First-principles data

Pb2SSe3Zn2 [R3m]
functional: r2SCAN+rVV10
hole effective mass (harmonic mean over directions): 0.556 m_e

ScAu2NiB [P4/mmm]
functional: GGA-PBEsol
average DOS within approximately ±0.2 eV of the Fermi level: 0.576 states/eV per atom
c11: 293.2 GPa
c12: 99.79 GPa
c13: 93.87 GPa
c33: 255.4 GPa
c44: 17.80 GPa

AlB2N3 [Imm2], at 6 GPa
functional: rSCAN
volume per atom: 7.1 Å³ per atom

CdCl6KSb [P312], -2% biaxial strain in the (0001) plane
functional: optPBE-vdW
remark: without LO-TO splitting
top zone-centre optical mode: 244 cm-1